Formula & Case & Functional & Remark & Result \\
\hline
ligand-exchange equilibrium [Sb(OH)$_{3}$] + C$_{2}$H$_{2}$O$_{4}$ ⇌ [Sb(C$_{2}$O$_{4}$)(OH)(H$_{2}$O)] + H$_{2}$O in water & ligand, in any protonation state: oxalate & DLPNO-CCSD(T)/CBS//B3LYP-D4 plus ωB97M-V/SMD solvation with no outer waters & not checked against measurements, and ωB97M-V/SMD's mean absolute error on binding constants is 8.1 log units & log K at 25 °C 4.6 \\
[SiO(OH)$_{3}$]⁻ + C$_{4}$H$_{6}$O$_{6}$ = [Si(C$_{4}$H$_{4}$O$_{6}$)(OH)$_{3}$]⁻ + H$_{2}$O (aqueous) & ligand, in any protonation state: L-tartrate & PBE0-D3(BJ)/SMD//B3LYP-D4 with 12 explicit outer waters & not checked against measurements, and ωB97M-V/SMD's mean absolute error on binding constants is 1.8 log units & log K at 25 °C 3.8 \\
ligand-exchange equilibrium [MoO$_{2}$(OH)$_{2}$(H$_{2}$O)] + C$_{7}$H$_{6}$O$_{3}$ ⇌ [MoO$_{2}$(C$_{7}$H$_{5}$O$_{3}$)(OH)(H$_{2}$O)] + H$_{2}$O in water & ligand, in any protonation state: salicylate & r²SCAN-D4/SMD//B3LYP-D4 with no outer waters & not checked against measurements, and ωB97M-V/SMD's mean absolute error on binding constants is 8.1 log units & log K at 25 °C 0.8 \\
the aqueous equilibrium [SiO(OH)3]⁻ + C2H4O3 ⇌ [Si(C2H2O3)(OH)3]⁻ + H2O & ligand, in any protonation state: glycolate & ωB97M-V/C-PCM//B3LYP-D4 with no outer waters & not checked against measurements, and ωB97M-V/SMD's mean absolute error on binding constants is 8.1 log units & log K at 25 °C 12.1 \\
[BF$_{3}$(OH)]⁻ + HF = [BF$_{4}$]⁻ + H$_{2}$O (aqueous) & - & DLPNO-CCSD(T)/CBS//B3LYP-D4 plus ωB97M-V/SMD solvation with no outer waters & not checked against measurements, and ωB97M-V/SMD's mean absolute error on binding constants is 8.1 log units & log K at 25 °C 7.9 \\
aqueous equilibrium [MoO3(OH)]⁻ + C4H6O6 ⇌ [MoO2(C4H4O6)(OH)(H2O)]⁻ & ligand, in any protonation state: L-tartrate & ωB97M-V/SMD//B3LYP-D4 with 12 explicit outer waters & not checked against measurements, and ωB97M-V/SMD's mean absolute error on binding constants is 1.8 log units & log K at 25 °C 2.7; standard free energy of reaction (ΔG°_r, 25 °C) -15.5 kJ mol⁻¹ \\
the aqueous equilibrium [NbO(OH)3(H2O)2] + H2O2 ⇌ [NbO(O2)(OH)(H2O)3] + H2O & ligand, in any protonation state: peroxide & LC-ωPBE-D3(BJ)/SMD//B3LYP-D4 with no outer waters & not checked against measurements, and ωB97M-V/SMD's mean absolute error on binding constants is 8.1 log units & log K at 25 °C 2.5 \\
ligand-exchange equilibrium [GeF$_{3}$(OH)(H$_{2}$O)$_{2}$] + HF ⇌ [GeF$_{4}$(H$_{2}$O)$_{2}$] + H$_{2}$O in water & - & ωB97M-V/SMD//B3LYP-D4 with 12 explicit outer waters & not checked against measurements, and ωB97M-V/SMD's mean absolute error on binding constants is 1.8 log units & log K at 25 °C 6.1; standard free energy of reaction (ΔG°_r, 25 °C) -34.9 kJ mol⁻¹ \\
the aqueous equilibrium [Hf(C3H2O4)(OH)2(H2O)3] + C3H4O4 ⇌ [Hf(C3H2O4)2(H2O)3] + 2 H2O & ligand, in any protonation state: malonate & r²SCAN-D4/SMD//B3LYP-D4 with no outer waters & not checked against measurements, and ωB97M-V/SMD's mean absolute error on binding constants is 8.1 log units & log K at 25 °C 6.6 \\
the aqueous equilibrium [As(OH)3] + C4H6O6 ⇌ [As(C4H4O6)(OH)] + 2 H2O & ligand, in any protonation state: L-tartrate & PBE0-D3(BJ)/SMD//B3LYP-D4 with 12 explicit outer waters & not checked against measurements, and ωB97M-V/SMD's mean absolute error on binding constants is 1.8 log units; a structure keeps a stray imaginary mode & log K at 25 °C 1.6 \\
ligand-exchange equilibrium [MoO(OH)$_{3}$(H$_{2}$O)] + NH$_{2}$OH ⇌ [MoO(NH$_{2}$OH)(OH)$_{3}$] + H$_{2}$O in water & ligand, in any protonation state: hydroxylamine & PBE0-D3(BJ)/SMD//B3LYP-D4 with no outer waters & not checked against measurements, and ωB97M-V/SMD's mean absolute error on binding constants is 8.1 log units & log K at 25 °C 7.1 \\
formation of [NbOCl(OH)2(H2O)2] and H2O from [NbO(OH)3(H2O)2], Cl⁻ and H⁺ in aqueous solution & - & PBE0-D3(BJ)/SMD//B3LYP-D4 with no outer waters and a literature proton hydration energy & not checked against measurements, and ωB97M-V/SMD's mean absolute error on binding constants is 8.1 log units & log K at 25 °C 10.0 \\
[Si(C$_{2}$H$_{3}$O$_{2}$)(OH)$_{4}$]⁻ + C$_{2}$H$_{4}$O$_{2}$ = [Si(C$_{2}$H$_{3}$O$_{2}$)$_{2}$(OH)$_{3}$]⁻ + H$_{2}$O (aqueous) & ligand, in any protonation state: acetate & ωB97M-V/SMD//B3LYP-D4 with no outer waters & not checked against measurements, and ωB97M-V/SMD's mean absolute error on binding constants is 8.1 log units & log K at 25 °C 1.0; standard free energy of reaction (ΔG°_r, 25 °C) -5.9 kJ mol⁻¹ \\
the aqueous equilibrium [WO2(OH)2(H2O)2] + Cl⁻ + H⁺ ⇌ [WO2Cl(OH)(H2O)2] + H2O & - & ωB97M-V/SMD//B3LYP-D4 with 12 explicit outer waters plus a DLPNO-CCSD(T) correction found without them & not checked against measurements, and ωB97M-V/SMD's mean absolute error on binding constants is 1.8 log units & log K at 25 °C -0.2 \\
the aqueous equilibrium [HfCl(OH)3(H2O)2] + Cl⁻ + H⁺ ⇌ [HfCl2(OH)2(H2O)2] + H2O & - & ωB97M-V/C-PCM//B3LYP-D4 with no outer waters and a literature proton hydration energy & not checked against measurements, and ωB97M-V/SMD's mean absolute error on binding constants is 8.1 log units & log K at 25 °C 3.2 \\
[WO$_{2}$F$_{2}$(OH)(H$_{2}$O)]⁻ + HF = [WO$_{2}$F$_{3}$(H$_{2}$O)]⁻ + H$_{2}$O (aqueous) & - & DLPNO-CCSD(T)/CBS//B3LYP-D4 plus ωB97M-V/SMD solvation with no outer waters & not checked against measurements, and ωB97M-V/SMD's mean absolute error on binding constants is 8.1 log units & log K at 25 °C 6.2 \\